[DFT-r2SCAN] Ti3WC4 [P6_3/mmc]: incompressibility = 297 GPa